First-principles data

tetragonal Nb$_{5}$Ge$_{3}$, -4.5% biaxial strain in the (110) plane / GGA-PBE / N(E) within ~0.4 eV of E$_{F}$ 0.451 states/eV per atom / E(ε) − E(0) 82.77 meV per atom / average of the two in-plane principal stresses (tension taken as positive) -18.26 GPa